DFT results

Calculations on the reaction Ge (second layer) + Si (top layer) → Ge (top layer) + Si (second layer) (direct exchange between the top two layers; the two bonded atoms swap places directly, with no adatom or vacancy to help) on Si(001)-(2×1):Cl at an in-plane strain of +1.5% (2.44 nm² cell) with r²SCAN+rVV10 yield a zero-point correction to the activation barrier of -0.05 eV and a zero-point correction to the reaction energy of 0.00 eV. Calculations on the reaction O-Si(nPr)(OMe)2* + H2O → O-Si(nPr)(OH)(OMe)* + MeOH (co-reactant's ligand exchange; following O-H* + Si(nPr)(OMe)3 → O-Si(nPr)(OMe)2* + MeOH; the grafted Si is bonded to one O of the surface) on amorphous SiO2 with a surface OH concentration of 4.1 per nm² (1.45 nm² cell) with r²SCAN+rVV10 (remark: one patch of a glass that a learned potential made) yield a zero-point correction to the activation barrier (from the adsorbed state) of -0.07 eV, a zero-point correction to the transition-state energy (relative to the separated reactants) of 0.04 eV, a zero-point correction to the adsorption energy before reaction of 0.11 eV and a zero-point correction to the reaction energy (from the separated reactants to the separated products) of 0.05 eV. With r²SCAN+rVV10, we obtain for the reaction P(SiH3)3(g) → P(SiH3)2* + SiH3* (dissociative adsorption) at two bonded surface atoms (bare Si and bare Si) on otherwise H-covered Si(110) (1.25 nm² cell) a zero-point correction to the activation barrier (from the adsorbed state) of -0.02 eV, a zero-point correction to the transition-state energy (relative to the separated reactants) of 0.00 eV, a zero-point correction to the adsorption energy before reaction of 0.02 eV and a zero-point correction to the reaction energy (from the separated reactants to the product) of 0.03 eV.